Calculated properties

DFT-r2SCAN predicts that ordered ZnS₀.₂Se₀.₄Te₀.₄ (R3m, no. 160) (remark: without LO-TO splitting) has an ω_max(Γ) of 221 cm⁻¹.